Simulation summary

Ba2Zr2N3F3 (space group P-4m2), neutral N vacancy (6-fold site), 30-atom cell by DFT-PBE => net magnetic moment of the simulation cell (spin only) 0.998 μ_B, maximum site-projected spin moment 0.257 μ_B
KNa$_{3}$I$_{4}$ (space group Pm$\bar{3}$m, #221), Te on the I site ($\mathrm{Te_{I}}$) (next to 6 Na), 1 out of 16 by optB88-vdW => net magnetic moment of the simulation cell (spin only) 1 μ_B, maximum site-projected spin moment 0.728 μ_B
LiH$_{2}$N (space group C2, #5), neutral Li vacancy ($\mathrm{V_{Li}}$) (4-fold site), supercell of 32 atoms by DFT-r2SCAN => net magnetic moment of the simulation cell (spin only) 1 μ_B, maximum site-projected spin moment 0.177 μ_B
wurtzite MgTe (space group P6$_{3}$mc, #186), neutral Mg vacancy ($\mathrm{V_{Mg}}$), supercell of 36 atoms by DFT-HSE06 (remark: doubtful) => net magnetic moment of the simulation cell (spin only) 2 μ_B
Yb (space group Fm$\bar{3}$m, #225), neutral interstitial Yb ($\mathrm{Yb_{i}}$), supercell of 27 atoms by DFT-PBEsol (remark: doubtful; 4f moments left out) => net magnetic moment of the simulation cell (spin only) 2.756 μ_B, maximum site-projected spin moment 0.400 μ_B
Mg$_{2}$ZnO$_{3}$ (space group P$\bar{3}$m1, #164), neutral Mg vacancy ($\mathrm{V_{Mg}}$) (site 1 of 2), supercell of 48 atoms by DFT (LDA) (remark: doubtful: the moment doesn't fit the electron count, so bands are partly filled on this k-mesh) => net magnetic moment of the simulation cell (spin only) 0.536 μ_B, maximum site-projected spin moment 0.134 μ_B
Cu$_{2}$GaAlO$_{4}$ (space group P$\bar{3}$m1, #164), neutral Cu on the Ga site ($\mathrm{Cu_{Ga}}$), -1.2% biaxial strain in the (0001) plane, 32-atom supercell by LDA+U => net magnetic moment of the simulation cell (spin only) 2 μ_B, maximum site-projected spin moment 0.842 μ_B
calcite-type GaBO$_{3}$, neutral B vacancy ($\mathrm{V_{B}}$), supercell of 40 atoms by DFT-PBEsol => net magnetic moment of the simulation cell (spin only) 3 μ_B, maximum site-projected spin moment 0.743 μ_B
Ga3PAs2 (space group P3m1), neutral P-on-Ga antisite (site 3 of 6), 36-atom cell by DFT-PBE => net magnetic moment of the simulation cell (spin only) 0.019 μ_B, maximum site-projected spin moment 0.003 μ_B
AlBN2 (space group Cm), neutral B vacancy (site 2 of 2), under -0.5% of biaxial strain in the (001) plane (on the ordered crystal's own axes), 32-atom cell by RPBE => net magnetic moment of the simulation cell (spin only) 3 μ_B, maximum site-projected spin moment 0.737 μ_B
InGaSe2 (space group P-6m2), neutral F interstitial, 32-atom cell by DFT (LDA) (remark: doubtful) => net magnetic moment of the simulation cell (spin only) 0.000 μ_B, maximum site-projected spin moment 0.000 μ_B
In$_{4}$Sb$_{3}$As (space group P$\bar{4}$3m, #215), Pb on the In site ($\mathrm{Pb_{In}}$), 1 out of 16 by DFT-HSE06 (remark: doubtful) => net magnetic moment of the simulation cell (spin only) 1 μ_B
ZnSiO$_{3}$ (space group P$\bar{1}$, #2), neutral Zn vacancy ($\mathrm{V_{Zn}}$), supercell of 30 atoms by PBE+D3 (remark: doubtful: the moment doesn't fit the electron count, so bands are partly filled on this k-mesh) => net magnetic moment of the simulation cell (spin only) 1.439 μ_B, maximum site-projected spin moment 0.148 μ_B
GaNO$_{4}$ (space group I$\bar{4}$, #82), Ge on the Ga site ($\mathrm{Ge_{Ga}}$), 1 out of 4 by PBE+D3(BJ) => net magnetic moment of the simulation cell (spin only) 1 μ_B, maximum site-projected spin moment 0.469 μ_B
cubic AlP, Cd on the Al site ($\mathrm{Cd_{Al}}$), 1 out of 27 by DFT-PBE (remark: doubtful) => net magnetic moment of the simulation cell (spin only) 0.243 μ_B, maximum site-projected spin moment 0.018 μ_B
Pb$_{2}$HfTiO$_{6}$ (space group P4mm, #99), Sb on the Pb site ($\mathrm{Sb_{Pb}}$), 1 out of 8 by optB88-vdW (remark: doubtful: the moment doesn't fit the electron count, so bands are partly filled on this k-mesh) => net magnetic moment of the simulation cell (spin only) 0.706 μ_B, maximum site-projected spin moment 0.184 μ_B